First-principles data

Q: What does SevenNet-l3i5 (machine-learned potential) give for a neutral native germanium interstitial (Geᵢ) in Au₄GeBi₂ (space group P2₁/m) (28-atom cell, μi = μi(pure element))?
A: The formation enthalpy is 0.4 eV.

Q: What does r²SCAN+SOC give for a neutral sulfur vacancy defect (Va_{S}) (next to 2 Mo and 1 V) in a sheet of VMoS₄ (36-atom cell, μi = μi(pure element))?
A: The formation enthalpy is 2.4 eV.

Task: estimate the HSE06 result for a neutral iron-on-magnesium antisite (Fe_{Mg}) in AlFeMgO₄ (space group Imma) (28-atom cell, μi = μi(pure element)) (remark: doubtful: it includes the strain energy of another functional's geometry).
Answer: formation enthalpy 2.8 eV

Q: What does r2SCAN give for a neutral He interstitial in In6GaAlN8 (space group P3m1) (32-atom cell, from the pure elements)?
A: The formation enthalpy is 1.2 eV.

Task: estimate the r2SCAN result for a neutral Ga-on-As antisite (next to 3 Al and 1 Ga) in GaAl7As4Sb4 (space group R3) (32-atom cell, from the pure elements).
Answer: formation enthalpy 1.7 eV

Task: estimate the SevenNet-l3i5 (machine-learned potential) result for a neutral aluminum-on-indium antisite (Al_{In}) (site 2 of 2) in AlIn₂Sc₃N₆ (space group Pmm2) (48-atom cell, μi = μi(pure element)).
Answer: formation enthalpy -2.3 eV

Q: What does r²SCAN+SOC give for a neutral Y vacancy (14-fold site) in Y3NbRu4 (space group P4/mmm) (32-atom cell, from the pure elements) (remark: doubtful: it includes the strain energy of another functional's geometry)?
A: The formation enthalpy is 4.5 eV.

Task: estimate the r²SCAN+rVV10 result for a neutral Se vacancy (site 1 of 3) in Mo4S4Se3Te (space group Cm) (24-atom cell, from the pure elements) (remark: doubtful: it includes the strain energy of another functional's geometry).
Answer: formation enthalpy 3.0 eV

Task: estimate the r²SCAN+SOC result for a neutral fluorine vacancy defect (Vac_{F}) (next to 1 Ag, 1 Bi and 1 Sr) in BiAg₂SrF₈ (space group P1̄) (36-atom cell, μi = μi(pure element)) (remark: doubtful: it includes the strain energy of another functional's geometry).
Answer: formation enthalpy 1.9 eV

Q: What does HSE06 give for a neutral Li vacancy in LiLa2CuO2S2 (space group P-4m2) (32-atom cell, from the pure elements) (remark: doubtful: it includes the strain energy of another functional's geometry)?
A: The formation enthalpy is 3.1 eV.

Task: estimate the r2SCAN result for a neutral rhodium vacancy defect (Vac_{Rh}) in RhTa (space group P4/nmm) (Rh-rich limit, 32-atom supercell).
Answer: formation enthalpy 1.9 eV

Task: estimate the PET-OMAD-S (machine-learned potential) result for a neutral niobium vacancy defect (Vac_{Nb}) in Mo₄NbTa₂Ti (space group R3̄m) (32-atom cell, μi = μi(pure element)).
Answer: formation enthalpy 4.3 eV

Task: estimate the r²SCAN+SOC result for a neutral I-on-Pb antisite (site 2 of 2) in InPb2I5 (space group Fmmm) (32-atom cell, from the pure elements) (remark: doubtful: it includes the strain energy of another functional's geometry).
Answer: formation enthalpy 2.9 eV

Q: What does vdW-DF give for a neutral O vacancy (next to 1 Fe and 1 Ta) in Pb2FeTaO6 (space group Amm2) (30-atom cell, from the pure elements) (remark: not the ground state; doubtful: it includes the strain energy of another functional's geometry)?
A: The formation enthalpy is 3.7 eV.

Q: What does PBEsol give for a neutral Cd-on-Te antisite (next to 4 Hg) in CdHg4Te5 (space group I-4) (30-atom cell, from the pure elements) (remark: doubtful)?
A: The formation enthalpy is 1.9 eV.

Task: estimate the BEEF-vdW result for a neutral iridium vacancy defect (Vac_{Ir}) (next to 4 Cu and 8 Ir) in CuIr₃ (space group C2/m) (Ir-rich limit, 36-atom supercell) (remark: doubtful: it includes the strain energy of another functional's geometry).
Answer: formation enthalpy 1.5 eV

Task: estimate the HSE06 result for a neutral native aluminum interstitial (Alᵢ) in Al₂LaSi₂ (space group P3̄m1) (45-atom cell, μi = μi(pure element)) (remark: doubtful: it includes the strain energy of another functional's geometry).
Answer: formation enthalpy 0.9 eV

Q: What does r2SCAN give for a neutral cadmium-on-zinc antisite (Cd_{Zn}) (site 2 of 2) in Zn₂CdBeS₄ (space group R3m) (32-atom cell, μi = μi(pure element))?
A: The formation enthalpy is 0.6 eV.

Q: What does optPBE-vdW give for a neutral copper-on-zinc antisite (Cu_{Zn}) (5-fold site) in AlZn₃Cu₄Ca₂ (space group P4̄m2) (30-atom cell, μi = μi(pure element)) (remark: doubtful: it includes the strain energy of another functional's geometry)?
A: The formation enthalpy is 0.3 eV.

Task: estimate the GAM result for a neutral niobium-on-tungsten antisite (Nb_{W}) (site 3 of 3) in W₃NbS₅Se₃ (space group P3m1) (36-atom cell, μi = μi(pure element)) (remark: doubtful: it includes the strain energy of another functional's geometry).
Answer: formation enthalpy -0.8 eV

Task: estimate the HSE06 result for neutral boron at an interstitial site (Bᵢ) in Cu₃Pt₂ (space group C2/m) (Pt-rich limit, 30-atom supercell) (remark: doubtful: it includes the strain energy of another functional's geometry).
Answer: formation enthalpy 0.8 eV

Q: What does SevenNet-0 (machine-learned potential) give for a neutral Al vacancy in CaAu2GaAl (space group P4/nmm) (30-atom cell, from the pure elements)?
A: The formation enthalpy is 1.1 eV.

Task: estimate the PBEsol result for a neutral bismuth-on-strontium antisite (Bi_{Sr}) in Bi₂Sr₂O₂Te₃ (space group C2/m) (27-atom cell, μi = μi(pure element)).
Answer: formation enthalpy 4.4 eV

Task: estimate the r²SCAN+SOC result for a neutral Ge vacancy (site 1 of 2) in Ba2CuGe3 (space group Fmmm) (24-atom cell, from the pure elements).
Answer: formation enthalpy 2.0 eV